Ba7CaSn8O24 (space group Pm-3m) by rigid-ion Morse (force field) → longitudinal speed of sound in a polycrystal 6.290 km/s, transverse speed of sound in a polycrystal 3.614 km/s, elastic Debye temperature 496.9 K
InAlN2 (space group P3m1), +3% uniaxial strain along [0001], other dimensions held by PBE+D3(BJ) → mean electron mass 0.11 electron masses
Na4ZnPAs (space group R3m) by PBEsol → energy of formation -0.37 eV per atom
Mg2AsCl (space group P3m1, No. 156) by r2SCAN+D3(BJ) → bulk modulus 50 GPa
SnSi2O6 (space group C222, No. 21), P = 10 GPa by PBE → longest distance from Sn to its first shell of neighbours 1.935 Å, change in volume -15.93 %
W3Re (space group Immm, No. 71) by PBEsol → lowest optical phonon at the zone centre (negative if imaginary) 106.2 cm⁻¹
WVSe4 (space group P-6m2, No. 187) by LDA → net moment 0.10 μB per atom
bismuth scandate (space group R3c, No. 161), -1.5% biaxial strain parallel to (0001) by LDA+SOC (remark: doubtful) → hole mass (harmonic mean over directions) 1.672 m_e
Fe9Ga2Al (space group I4/mmm, No. 139) by PBE → energy of formation -0.12 eV per atom
hafnium diselenide, 2D sheet, biaxial in-plane strain ε = -0.8% by PBE+SOC → theoretical band gap 0.18 eV
Pb3MgO4 (space group P4/mmm, No. 123) by PBE (remark: doubtful: it includes the strain energy of another functional's geometry) → energy of formation -1.24 eV per atom
In2BAlN4 (space group I-4, No. 82), ε_biax = +2% in the (001) plane, all other strains zero by HSE06 → theoretical band gap 2.28 eV
Hg5ZnSSe5 (space group Pm, No. 6) by PBE → theoretical band gap 0.00 eV
TiSeTe, 2D sheet by LDA (VWN) → density of states within about 0.2 eV of the Fermi level 0.440 states/eV per atom
MgCd2 (space group Fd-3m, No. 227) by PBE → volume 22.9 Å³ per atom
PbCaTi2O6 (space group P4/mmm, No. 123), P = 8 GPa by HSE06 → theoretical band gap 3.29 eV
silicon by PBE (remark: without LO-TO splitting) → top optical phonon 502 cm⁻¹ [experiment: highest zone-centre phonon = 523 cm⁻¹ (298 K, Raman scattering)]
GeBi2S2Te2, 2D sheet, uniaxial strain of +1.6% in the sheet plane, transverse to the shortest primitive vector by PBEsol → lowest optical phonon at the zone centre (negative if imaginary) 36.76 cm⁻¹
Na3OCl (space group Pm-3m), on the lattice of Na3OBr by HSE06@PBE → theoretical smallest direct gap 3.415 eV
KBaSnNbO6 (space group F-43m, No. 216) by PBEsol → lowest optical phonon at the zone centre (negative if imaginary) 118.4 cm⁻¹, mean electronic relative permittivity 4.865, long-wavelength refractive index (mean over directions) 2.206, birefringence (extraordinary less ordinary index) 0.000
Ba3Cr2TeO9 (space group P63mc) by r2SCAN → largest spin moment on one atom 2.770 μB
NaMgAs (space group P4/nmm, No. 129), +2.4% biaxial strain parallel to (001) by PBE+D3(BJ) → lowest optical phonon at the zone centre (negative if imaginary) 94.87 cm⁻¹
A15 Mo3Ga, P = 4.5 GPa by LDA → density of states within about 0.2 eV of the Fermi level 0.428 states/eV per atom
InGaAl2N4 (space group Cm, No. 8), ε_biax = +2% in the (001) plane, all other strains zero by PBEsol+D3 → theoretical band gap 1.56 eV